Computed values

formula & system & method & remark & calculated mean position of the majority-spin V d level in the band gap with respect to the valence band top [eV] & calculated lower band edge of the majority-channel V d gap level with respect to the VBM [eV] & calculated upper edge of the majority-spin vanadium d level in the band gap above the valence-band maximum [eV] & occupation of the majority-spin V d level in the band gap [%] & percentage of the majority-spin V d level in the gap residing on V [%] \\
\hline
β-Ga2O3 (C2/m) with V on 8.33% of the Ga sites (3.2×10²¹ cm⁻³) & periodic array of neutral dopants, site beside 6 O, at the undoped r2SCAN lattice, no spin-orbit coupling & LAK on r2SCAN geometries & not checked against measurements & 2.12 & 1.92 & 2.32 & 100 & 86 \\